Calculated properties

Compound & Symmetry & System & Method & Remark & Result & lab value \\
\hline
clean W(110) & - & reaction BuPO3H2 → O2P(OH)Bu* + H* (by O-H scission; BuPO3H2 = butylphosphonic acid), 1.13 nm² cell & RPBE//r2SCAN+rVV10 & not checked against measurements & reaction energy (from the separated reactants to the adsorbed products, with the surface annealed) -1.71 eV & - \\
aqueous Ge–Ge hydrolysis of the germanium model cluster Ge(OH)3–GeH3 & - & 3 further explicit waters, in pure water, an alternative to the lowest path found, direct path with no adduct & r2SCAN-D4/SMD//B3LYP-D4 & this method missed its lab check; ωB97M-V's barriers for Ge and SiGe are far above those from measured etch rates & Gibbs energy barrier at 25 °C (largest rise from the reactants or any minimum reached first) 142.0 kJ/mol & - \\
amorphous Al2O3 with 7.2 OH/nm² & - & reaction FC6H4NH2 → C6H5FN* + H* (by N-H scission), 1.11 nm² cell, gas at 10 Pa & transition-state theory on optB88-vdW//r2SCAN+rVV10 & r2SCAN+rVV10 missed its lab check on sticking probabilities; one patch of a glass that a learned potential made; the product can fall back, so it assumes a further step that takes 1 s; the slab has a lower form; with estimated vibrations & log10 of the net rate per site in s⁻¹, ignoring competing reactions (150 °C) -9.6; log10 of the net rate per site in s⁻¹, ignoring competing reactions (250 °C) -8.7; log10 of the net rate per site in s⁻¹, ignoring competing reactions (350 °C) -9.7; log10 of the net rate per site in s⁻¹, ignoring competing reactions (450 °C) -10.4 & - \\
hydroxylated monoclinic ZrO2(-111) surface bearing 4.5 bridging OH/nm², after 0.8 OH/nm² were substituted by F & - & reaction OH(surface) + HF(g) → F(surface) + H2O(g), 1.33 nm² cell & RPBE//r2SCAN+rVV10 & not checked against measurements & mean reaction energy (from zero up to this coverage) -0.76 eV & - \\
coherently strained Ta monolayer on Mo(110) & - & - & r2SCAN+rVV10 & the added element's arrangement is assumed & d-band centre of top-layer Ta relative to the Fermi level 1.08 eV & - \\
SiO2 on Si(001) under 1.5% biaxial compression & - & Si dangling bond (backed by three Si, a model of the Pb1 centre) near the interface, 1.0 Å into the Si from interface 1 & HISS & one site in one model; one charge is only metastable; the same calculation in HSE06 failed its lab check & transition level above valence band of Si (0/-1) 1.28 eV & - \\
ZB AsIn & - & substitutional germanium impurity at the arsenic site (Ge_As) & DD-RSH-CAM & spin-orbit coupling matters here, and is left out; may be too deep; this method missed its lab check & transition level above valence band (0/-1) 0.25 eV; transition level below conduction band (0/-1) 0.29 eV & AsIn (F-43m): defect level above the valence band = 14 meV (for Ge, acceptor, As site), defect level above the valence band = 0.014 eV (for Ge, acceptor) \\
AlRu & Pm-3m & (2 2 -1) surface, unreconstructed, vicinal to (110), second lowest-energy edge termination in PBEsol at midway chemical potentials, whose least coordinated atom is Ru with 7 neighbours, with 0.5 fewer Al atoms per period than the crystal and its terraces would have & r2SCAN+rVV10 on rescaled PBEsol geometries & not checked against measurements; run without spin, though a magnetic state lies lower & surface energy (chemical potentials midway between the pure elements' limits) 3.58 J/m² & - \\
Y-doped m-Hf0.5Zr0.5O2 (P21/c), 6.25 cat% Y, with 1.56% compensating O vacancies & - & clamped to the polar phase's (001) plane at 0% biaxial strain, in its own lowest orientation, one quasi-random Hf15Zr15Y2O63 cell & r2SCAN+rVV10 & - & mean Bader charge of Y 2.24 e; mean Bader charge of Hf 2.71 e; mean Bader charge of Zr 2.68 e; mean Bader charge of O -1.35 e & - \\
α-cristobalite SiO2(101) with 4.9 single Si-OH groups per nm² & - & reaction O-Hf(C5H5)(OH)2* + H2O → O-Hf(OH)3* + CpH (co-reactant's ligand exchange; following O-H* + HfCp(NMe2)3 → O-Hf(C5H5)(NMe2)2* + HNMe2 and then O-Hf(C5H5)(NMe2)2* + H2O → O-Hf(C5H5)(NMe2)(OH)* + HNMe2 and then O-Hf(C5H5)(NMe2)(OH)* + H2O → O-Hf(C5H5)(OH)2* + HNMe2; the grafted Hf is bonded to one O of the surface), 1.63 nm² cell & r2SCAN+rVV10 & - & zero-point correction to the activation barrier (from the adsorbed state) -0.17 eV; zero-point correction to the transition-state energy (relative to the separated reactants) -0.06 eV; zero-point correction to the adsorption energy before reaction 0.11 eV; zero-point correction to the reaction energy (from the separated reactants to the separated products) -0.02 eV & - \\
polar o-ZrO2 with 6.25% of the cations replaced by Sc and 1.56% of the O sites left vacant as compensation & - & (111) film at +2% biaxial strain, one quasi-random Zr30Sc2O63 cell, uniform polarization reversal with oxygen crossing the cation planes, through Pbcm & PBEsol & not checked against measurements & switching barrier 147.0 meV per formula unit; energy of the reversed state relative to the start, with the dopants left in place -3.4 meV per formula unit; spontaneous polarization (half the charge switched along c) 70.0 μC/cm² & - \\
InGaZnO4 quenched into the amorphous state at 3 K ps⁻¹ & - & O atom (bonded to 2 Ga and 1 Zn; 2.65 Å from the defect) at an O vacancy (charge 0; the missing O was bonded to 2 In and 1 Ga; nearest metals Ga at 1.5 Å, In at 1.8 Å, In at 2.4 Å, Zn at 3.2 Å and Zn at 3.2 Å) & r2SCAN & such values missed their lab check; a learned potential made the glass & quadrupole coupling C_Q of ¹⁷O 5.12 MHz; field-gradient asymmetry η 0.27 & - \\